Calculations on the insertion of SiHCl into the H3Ge–OH bond with OrbMol (a learned potential, on PBE0 structures) yield a prereactive complex binding energy of 80.58 kJ/mol, a ΔE‡ for insertion of -54.53 kJ/mol and an energy of reaction of -264.20 kJ/mol. With r2SCAN (CP2K, on a learned potential's structure), we obtain for a Σ3(112) grain boundary in Mo with O in hole 3 a specific resistance AR of 1.312 fΩ m². Calculations on a (11-23) grain boundary in Ru with interstitial S at site 2 and substitutional S at the tight site with PET-MAD (a learned potential) yield a segregation energy normalized by the number of defects of -0.947 eV, a boundary energy γ of 0.526 J/m2 and an excess free volume of 1.05 Å. With HSE06 (VASP, on relaxed structures), we obtain for O hopping along Ge(for Si⁴⁺)-CH2(for O)-Si⁴⁺ in amorphous SiO2, model B (across 1: Si-O-Si 114°) at -2.1% strain a hop reaction energy (EFS − EIS) of -0.611 eV and a migration barrier height ΔEm of 0.0247 eV. With HSE06 (our DFT code), we obtain for the O/Sc(0001) system at an applied strain of -2.5% an Ead of O at 1/4 ML coverage of -6.63 eV, a differential O adsorption energy from 1/4 to 1/2 ML of -6.72 eV, an incremental adsorption energy of O from 1/2 to 1 ML coverage of -6.62 eV and a work function change at 1/4 ML of -0.21 eV. Calculations on carbon diffusion via Si⁰–Si²⁺–O in Si(001)/SiO2 interface model A (entry 38, d(Si–Si) = 2.34 Å, ∠Si–O–Si = 143°) with r2SCAN (CP2K, on a learned potential's structure) yield a formation energy with respect to the atom in crystalline silicon of 0.76 eV and a hop reaction energy (EFS − EIS) of 4.18 eV. Calculations on As hopping along Si¹⁺-O-Sn(for Si⁴⁺) at a Si(110)/SiO2 interface, model A (across 34: Si-O-Si 164°) at +4.5% strain with r2SCAN (VASP, on a learned potential's structure, spin orbit: False) yield a formation energy with respect to the atom in crystalline silicon of 2.45 eV and a hop reaction energy (EFS − EIS) of -0.816 eV. With r2SCAN (VASP, relaxed), we obtain for a-Ti0.33Si0.67/Si interface model 2 with Ga_Si in plane 2 (site 1, 4 Si in the first shell) a segregation energy relative to the bulk of -0.318 eV, an electron barrier height shift of 0.140 eV and a ΔV on dopant incorporation of 0.646 Å3. Calculations on a single O hop via Si⁰-Si²⁺-O (Si(001)/SiO2 interface, model B, entry #31, r(Si-Si) = 2.34 Å, θ(Si-O-Si) = 143°, strain ε = +4.0%) with r2SCAN (VASP, relaxed, arrangements: 3, test path: True) yield a hop reaction energy (EFS − EIS) of 5.06 eV and a migration barrier height ΔEm of 5.21 eV. Calculations on S hopping along Si²⁺-O-Si⁴⁺ at a Si(001)/SiO2 interface, model A (across 15: Si-O-Si 142°) with r2SCAN (VASP, on a learned potential's structure) yield a formation energy with respect to the atom in crystalline silicon of 1.34 eV and a hop reaction energy (EFS − EIS) of 0.391 eV. With HSE06 (CP2K, on a learned potential's structure), we obtain for P migration along the Si³⁺–O–Si⁴⁺ path at a thick Si(001)/SiO2 interface under +0.5% strain (model D, across site 22, Si–O–Si angle 152°) a formation energy with respect to the atom in crystalline silicon of 2.48 eV and a hop reaction energy (EFS − EIS) of 0.325 eV. With the mean of r2SCAN and BEEF-vdW, we obtain for oxygen adsorbed on a single atomic layer of iridium over palladium on copper (111) subjected to +4.2% strain an Ead of O at 1/4 ML coverage of -2.02 eV, a differential O adsorption energy from 1/4 to 1/2 ML of -1.30 eV, an incremental adsorption energy of O from 1/2 to 1 ML coverage of 0.229 eV, a work function change at 1/4 ML of 0.27 eV, a wavenumber of the perpendicular mode of adsorbed O at 1/4 ML of 551 cm⁻¹ and a ΔE for exchanging the top two layers in the presence of oxygen of 0.28 eV atom⁻¹. Calculations on sample 6 of the Si/amorphous Ti0.50Si0.50 junction with Si replaced by Se at site 4 of the film (neighbour shell of 6 Ti and 1 Si) with r2SCAN (VASP, unrelaxed) yield a segregation energy relative to the bulk of -2.98 eV and an electron barrier height shift of -0.100 eV. With PET-MAD (a learned potential), we obtain for the monolayer W/Au(111) surface with adsorbed oxygen an Ead of O at 1/4 ML coverage of -5.70 eV, a differential O adsorption energy from 1/4 to 1/2 ML of -5.80 eV, an incremental adsorption energy of O from 1/2 to 1 ML coverage of -4.84 eV and a wavenumber of the perpendicular mode of adsorbed O at 1/4 ML of 448 cm⁻¹. With PET-MAD (a learned potential), we obtain for interfacial As in -7.0%-strained Si(111)/SiO2 (hop path Si⁰→Si³⁺→O, model A, entry #68: r(Si–Si) = 2.34 Å, θ(Si–O–Si) = 148°) a formation energy with respect to the atom in crystalline silicon of 2.88 eV and a hop reaction energy (EFS − EIS) of 1.34 eV. With PET-MAD (a learned potential), we obtain for Ge hopping along Si⁴⁺-O-Si⁴⁺ in amorphous SiO2, model G (across 16: Si-O-Si 127°) a hop reaction energy (EFS − EIS) of 0.637 eV and a migration barrier height ΔEm of 0.752 eV. Calculations on the As_Si point defect in layer 1 of Si0.5Ge0.5/a-Ti0.33(Si,Ge)0.67 interface sample 4 (site 3, coordination environment: 2 Ti, 2 Ge, 2 Si) with HSE06 + spin-orbit coupling yield a segregation energy relative to the bulk of -0.608 eV and an electron barrier height shift of -0.0914 eV. Calculations on surface oxygen on a monolayer Ru film on Pt(111) after 300 × 10⁻⁶ Torr·s of O2 at 450 K with r2SCAN (VASP) yield a ΔE_ads for the last O atoms to adsorb of -2.17 eV and a ⟨E_ads(O)⟩ of -2.73 eV. With HSE06, we obtain for the B jump in charge state +1 along Si(0)–Si(III)–S (O replaced by S) at the SiO2/Si(110) interface (structure E, entry 1, Si–Si = 2.34 Å, Si–O–Si = 115°) strained by -3.0% a hop reaction energy (EFS − EIS) of -0.283 eV and a migration barrier height ΔEm of 0.687 eV. With r2SCAN (our DFT code, on a learned potential's structure, mesh ang: 32), we obtain for a Σ9(114) GB in molybdenum containing a monovacancy at the small-volume site a segregation energy normalized by the number of defects of -3.08 eV and a boundary energy γ of 2.13 J/m2. Calculations on oxygen adsorbed on Ru(0001) after dosing 7 L O2 at 400 K with kinetic Monte Carlo on the mean of r2SCAN and BEEF-vdW yield a Θ(O) of 0.43 ML. With HSE06 + spin-orbit coupling, we obtain for aluminum incorporated interstitially in an amorphous Mo0.33Si0.67 film contacting Si (site 2 of sample 3, with 1 molybdenum and 5 silicon neighbors) a segregation energy relative to the bulk of -1.23 eV and an electron barrier height shift of -0.0387 eV. With a tunnelling model on r2SCAN (VASP, relaxed), we obtain for the In dopant occupying Si site 7 in the film of an a-Ti0.33(Si,Ge)0.67-on-Si0.5Ge0.5 contact (coordination 4 Ti + 2 Ge + 2 Si, sample 4) a base-10 logarithm of the contact resistivity in Ω·cm² of -8.88. With PET-MAD (a learned potential), we obtain for oxygen adsorbed on a single atomic layer of ruthenium over iridium on rhenium (0001) subjected to +8% strain an Ead of O at 1/4 ML coverage of -4.53 eV, a differential O adsorption energy from 1/4 to 1/2 ML of -3.82 eV, an incremental adsorption energy of O from 1/2 to 1 ML coverage of -3.06 eV and a wavenumber of the perpendicular mode of adsorbed O at 1/4 ML of 381 cm⁻¹. With PET-MAD (a learned potential), we obtain for a Σ5(310) grain boundary in Cu with C at interstitial site 2, substitutional C at the expanded site and substitutional S at the compressed site a segregation energy normalized by the number of defects of -0.923 eV and an excess free volume of 1.97 Å. With r2SCAN (our DFT code, unrelaxed, k points: 4), we obtain for the Al dopant occupying Si site 7 in the film of an a-Ti0.50(Si,Ge)0.50-on-Si0.5Ge0.5 contact (coordination 5 Ti + 2 Ge + 1 Si, sample 3) a segregation energy relative to the bulk of -0.19 eV and an electron barrier height shift of 0.0201 eV. With HSE06 (our DFT code, free layers: 2, k points: 12, layers: 4, vacuum ang: 18), we obtain for the monolayer Pt/Au(111) surface with adsorbed oxygen an Ead of O at 1/4 ML coverage of -1.50 eV and a work function change at 1/4 ML of -0.04 eV. With PET-MAD (a learned potential), we obtain for the monolayer Mg/W(110) surface with adsorbed oxygen an Ead of O at 1/4 ML coverage of -5.21 eV, a differential O adsorption energy from 1/4 to 1/2 ML of -5.66 eV, an incremental adsorption energy of O from 1/2 to 1 ML coverage of -3.01 eV and a wavenumber of the perpendicular mode of adsorbed O at 1/4 ML of 281 cm⁻¹. Calculations on a Σ19(116) grain boundary in Cu with substitutional S at the tight site with PET-MAD (a learned potential) yield a segregation energy normalized by the number of defects of 0.309 eV, a boundary energy γ of 0.911 J/m2 and an excess free volume of 0.653 Å. Calculations on C for Ge in the film (site 24, with 7 Ti as neighbours) at a contact of amorphous Ti0.50(Si,Ge)0.50 on Si0.5Ge0.5, wide sample 6 with r2SCAN yield a ΔV on dopant incorporation of -13.4 Å3, a residual energy (dopant removed) of 0.047 eV and an abs(ΔV) remaining after removal of the dopant of 0.55 Å3. Calculations on a Σ7(123) grain boundary in Co, second form, with S in hole 1 and B in hole 2 with PET-OMATPES (a learned potential) yield a segregation energy normalized by the number of defects of -2.11 eV, a boundary energy γ of -1.38 J/m2 and an excess free volume of 0.668 Å. With PET-MAD (a learned potential, unrelaxed), we obtain for the sulfur impurity occupying germanium site 5 in plane 3, surrounded by 2 Ge and 2 Si, at an amorphous Ti0.50(Si,Ge)0.50 contact on Si0.5Ge0.5 (wide sample 7) a segregation energy relative to the bulk of -0.629 eV.